Ba5O14Sc6 (Cmc21, no. 36); PBE0; calculated Eg (direct) 5.81 eV; calculated Eg^SOC 5.80 eV; density 4.25 g/cm³; ΔE vs. competing phases 101 meV atom⁻¹
O13Sr5Ti5 (P4/m, no. 83); r²SCAN (remark: the magnetic order is undecided); maximum local magnetic moment 0.41 μB; μ0M 0.16 T; unsigned degree of spin polarisation at EF 89 %; E(lowest non-FM order) − E(FM) 2 meV per magnetic atom
CaSiZn (P-6m2, no. 187); r²SCAN; density 3.46 g/cm³; ΔE vs. competing phases 40 meV atom⁻¹; energy of cohesion 3.23 eV/atom; density of states at the Fermi level 0.36 per eV per atom
Ba3SrTa2O9 (P63/m), (0001) surface; r²SCAN; specific surface energy 0.87 J/m2
Al2S8Zn5 (C2, no. 5); r²SCAN; electronic part of the relative permittivity at the r²SCAN level 5.12
B3DyMg4O10 (Cm, no. 8); r²SCAN+rVV10; density 4.17 g/cm³; ΔE vs. competing phases 47 meV atom⁻¹
4H-silicon carbide (P63mc, no. 186), chlorine substituting for silicon; the study of a defect (r²SCAN, against HSE06's band edges); E_form (mid-gap Fermi level, growth conditions favoring the defect) 9.34 eV; mid-gap defect formation energy minimised over sites and allowed chemical potentials 9.34 eV
Au2Ta (Immm, no. 71); r²SCAN; modulus of rigidity (G) 68 GPa; modulus of elasticity in tension 185 GPa
Al2BiS4 (P4/nnc, no. 126); r²SCAN+rVV10; E_form -1.04 eV/atom
Au11Cu54 (P-6, no. 174); r²SCAN; modulus of rigidity (G) 42 GPa; modulus of elasticity in tension 115 GPa
InPt (C2/m, no. 12), (10-1) slab; r²SCAN; specific surface energy 1.19 J/m2
Ac2InTe (Fm-3m, no. 225), (110) slab; r²SCAN; specific surface energy 0.52 J/m2
BaIn2Te4 (Cccm, no. 66), (011) slab; r²SCAN+rVV10; electron affinity (semilocal DFT) 4.44 eV; semi-local DFT ionization potential (IP) 5.64 eV
Ca2Al2O5 (dicalcium aluminate) (Ima2, no. 46); DD-RSH-CAM; calculated band gap 7.09 eV
Ir2La5Pt2 (Cmce, no. 64); r²SCAN; density 10.43 g/cm³; ΔE vs. competing phases 38 meV atom⁻¹; energy of cohesion 5.98 eV/atom; density of states at the Fermi level 0.52 per eV per atom
Al2BiY5 (I4/mcm, no. 140); r²SCAN+rVV10; modulus of rigidity (G) 34 GPa; modulus of elasticity in tension 85 GPa
CZr48 (P-31m, no. 162), spin polarisation off; r²SCAN; volume 23.2 Å3/atom
ordered Ta0.5Nb0.5 (Cmmm, no. 65); r²SCAN+rVV10; volume 17.9 Å3/atom
NaCN2H (Pbcm); r²SCAN; modulus of rigidity (G) 16 GPa; modulus of elasticity in tension 42 GPa
TmCuW2O8 (P2/c); HSE06 (remark: 4f levels left out); calculated Eg (direct) 2.24 eV; calculated Eg^SOC 2.01 eV
Cd2MgTe3 (Cc, no. 9); r²SCAN+rVV10; bulk modulus 41 GPa
orthorhombic tungsten semicarbide, (111) slab; GGA-PBEsol; specific surface energy 3.07 J/m2
La2O2(CO3) (lanthanum dioxycarbonate) (C2/c, no. 15); r²SCAN; volume 14.4 Å3/atom
FePt2 (I41/amd); r²SCAN; total magnetic moment per atom 1.34 μB/atom